Computed values

Calculations on interstitial O in wurtzite AlN in P63mc (charge -2, C3v symmetry) with PBEsol at r²SCAN's lattice yield an interatomic distance d_O–Al from the defect O, averaged over 3 adjacent Al atoms of 1.819 Å.